Simulation summary

Ga<sub>2</sub>AlPAs<sub>2</sub> [#156], -1.5% biaxial strain in the (11-20) plane by SCAN → average volume per atom 21 Å3/atom
SnGe<sub>3</sub>S<sub>4</sub> [#6] by rev-vdW-DF2 → conduction-band effective mass 0.25 m0